First-principles data

- Co₃Cu₂ in C2/m, no. 12: PBE theoretical Eg 0.00 eV
- BiGeSbSe₄ in R3m, no. 160: rev-vdW-DF2 theoretical Eg 0.30 eV
- HfGeO4 in I41/a: HSE06@PBE theoretical Eg 5.98 eV
- (010) ordered Ga₀.₅Al₀.₅BN₂ surface in Cm, no. 8, 4.2-Å-thick slab: PBE0@PBE theoretical Eg 3.50 eV
- (101̄0) Co₂FeSi₆ surface in P3̄m1, no. 164, 6.5-Å-thick slab: PBEsol (remark: doubtful) theoretical Eg 0.00 eV
- ordered W₀.₂₅Mo₀.₇₅Se₀.₅Te₁.₅ in Pm, no. 6: HSE03 theoretical Eg 1.02 eV
- CoGe₆Ir₂Mn₃ in Cmmm, no. 65: PBEsol theoretical Eg 0.00 eV
- AlCsOS in Imma, no. 74: LDA theoretical Eg 3.00 eV